Computed values

According to r²SCAN shifted to the HSE06 gap, Li2CuW2O8 (#2) has a principal index of refraction at λ = 589 nm with vibration direction 45° from c of 2.07, a principal index of refraction at λ = 589 nm with vibration direction 46° from c of 2.09 and a refractive index at 589 nm in a direction 34° from the b axis of 2.17. At the r²SCAN+rVV10 shifted to the HSE06 gap level, CsAgZnS2 (#67) shows an a-axis refractive index at 589 nm of 2.37, a refractive index along the b axis at 589 nm of 2.21 and a refractive index n_c at 589 nm of 2.34. At the r²SCAN+rVV10 shifted to the HSE06 gap level, ordered Rb0.5Na0.5AlBr4 (#148) shows an ordinary refractive index at 589 nm of 1.78 and a refractive index n_c at 589 nm of 1.77. At the r²SCAN+rVV10 shifted to the HSE06 gap level, ordered Cd0.5Zn0.5Te0.5Se0.5 (#160) shows an ordinary refractive index at 589 nm of 2.76 and a refractive index n_c at 589 nm of 2.95. According to r²SCAN shifted to the HSE06 gap, Sr3Ge2O7 (#139) has an ordinary refractive index at 589 nm of 1.95 and a refractive index n_c at 589 nm of 1.96. According to r²SCAN shifted to the HSE06 gap, RaMg2OsH8 (#131) has an ordinary refractive index at 589 nm of 2.07 and a refractive index n_c at 589 nm of 2.12. According to r²SCAN shifted to the HSE06 gap, BaTa(BF4)F6 (#13) has a refractive index n at 9° from [100] (λ = 589 nm) of 1.43, a refractive index at 589 nm in a direction 4° from the b axis of 1.43 and a n(589 nm) nearly ⊥ ab of 1.44. At the r²SCAN shifted to the HSE06 gap level, SrCuW2O8 (#2) shows a principal index of refraction at λ = 589 nm with vibration direction 18° from c of 1.92, a refractive index n at 18° from [100] (λ = 589 nm) of 2.08 and a RI at 589 nm (⊥ ac plane) of 2.15. According to r²SCAN+U shifted to the HSE06 gap, GdYFe2O6 (#26) has an a-axis refractive index at 589 nm of 2.25, a refractive index along the b axis at 589 nm of 2.28 and a refractive index n_c at 589 nm of 2.30. According to r²SCAN+U+rVV10 shifted to the HSE06 gap, Na2PbMnCl6 (#146) has an ordinary refractive index at 589 nm of 1.87 and a refractive index n_c at 589 nm of 1.86. According to r²SCAN+rVV10 shifted to the HSE06 gap, ordered CdTe0.75S0.25 (#31) has an a-axis refractive index at 589 nm of 2.83, a refractive index along the b axis at 589 nm of 2.86 and a refractive index n_c at 589 nm of 2.91. According to r²SCAN+rVV10 shifted to the HSE06 gap, RbNbOCl4 (#5) has a refractive index along the b axis at 589 nm of 1.91, a principal index of refraction at λ = 589 nm with vibration direction 34° from c of 2.03 and a refractive index n at 15° from [100] (λ = 589 nm) of 2.06. According to r²SCAN+rVV10 shifted to the HSE06 gap, CsLaTeCl2 (#63) has an a-axis refractive index at 589 nm of 2.32, a refractive index along the b axis at 589 nm of 1.94 and a refractive index n_c at 589 nm of 2.33. At the r²SCAN shifted to the HSE06 gap level, Zr6SnO2F22 (#186) shows an ordinary refractive index at 589 nm of 1.77 and a refractive index n_c at 589 nm of 1.71. At the r²SCAN+rVV10 shifted to the HSE06 gap level, BaSrAsH (#186) shows an ordinary refractive index at 589 nm of 2.70 and a refractive index n_c at 589 nm of 2.79. According to r²SCAN+rVV10 shifted to the HSE06 gap, PaHfSe4 (C2/m) has a principal index of refraction at λ = 589 nm with vibration direction 12° from c of 2.25, a refractive index along the b axis at 589 nm of 2.49 and a refractive index n at 17° from [100] (λ = 589 nm) of 2.53. According to r²SCAN shifted to the HSE06 gap, K2ZrGe2O6 (#12) has a refractive index along the b axis at 589 nm of 1.87, a principal index of refraction at λ = 589 nm with vibration direction 6° from c of 1.87 and a refractive index at 589 nm for light polarized almost perpendicular to the bc plane of 1.89. At the r²SCAN shifted to the HSE06 gap level, ThZrF8 (#14) shows a principal index of refraction at λ = 589 nm with vibration direction 34° from c of 1.56, a refractive index along the b axis at 589 nm of 1.56 and a refractive index n at 44° from [100] (λ = 589 nm) of 1.57. According to r²SCAN+rVV10 shifted to the HSE06 gap, Ag2TeSeS2 (Cc) has a n(589 nm) nearly ⊥ ab of 3.61, a refractive index n at 3° from [100] (λ = 589 nm) of 3.99 and a refractive index along the b axis at 589 nm of 4.11. According to r²SCAN shifted to the HSE06 gap, Li2Cu3SbO8 (#148) has an ordinary refractive index at 589 nm of 2.75 and a refractive index n_c at 589 nm of 3.00. At the r²SCAN+rVV10 shifted to the HSE06 gap level, Tl2Y2PaS6 (#12) shows a refractive index at 589 nm normal to the ab plane of 2.46, an a-axis refractive index at 589 nm of 2.82 and a refractive index along the b axis at 589 nm of 2.85. At the r²SCAN shifted to the HSE06 gap level, Fr3AmF8 (#139) shows an ordinary refractive index at 589 nm of 1.69 and a refractive index n_c at 589 nm of 1.71. According to r²SCAN shifted to the HSE06 gap, RaHg2F8 (#97) has an ordinary refractive index at 589 nm of 1.71 and a refractive index n_c at 589 nm of 1.88. According to r²SCAN shifted to the HSE06 gap, Ga2O3 (gallium sesquioxide) (#194) has an ordinary refractive index at 589 nm of 1.95 and a refractive index n_c at 589 nm of 1.91. When Ga2O3 (β, C2/m) is measured, the refractive index is 1.95 (at 589 nm).